Simulation summary

r2SCAN meta-GGA gives TaAu2Cu (1 1 0) (No. 123) (4.1 Å film) a mean distance to the nearest neighbour of 2.658 Å, a distance between the film's outermost nuclei of 2.184 Å and a shortest distance between two atoms of 2.633 Å.
DFT (PBEsol) predicts that a two-dimensional (2D) nanosheet of PbMn2Br6 has an electron affinity of 4.29 eV.
HSE06 hybrid DFT predicts that a neutral Al vacancy defect (v(Al)) in TiNiAl2 (No. 123) (32-atom cell, from the pure elements) (remark: doubtful: it includes the strain energy of another functional's geometry) has a formation energy of 3.28 eV.
r2SCAN meta-GGA predicts that a neutral Sc self-interstitial (Sc(i)) in Sc6InS4 (No. 11) (44-atom cell) has a density of states within about 0.4 eV of the Fermi level of 0.579 states/eV per atom.